## lateral Ti diffusion within the coincidence-lattice interface of Rh(111) on N-terminated TiN(111), domain-matched at 16:13 surface unit cells, 13.9° twist, TiN carrying strains of -0.4% and -0.4%
RPBE results
remark: the same calculation in r2SCAN missed its lab check; an idealized interface
E(substitutional Ti) − E(most stable Ti state there): 0.00 eV
energy of the Ti_Rh–V_Rh pair relative to the most stable Ti state there: 0.32 eV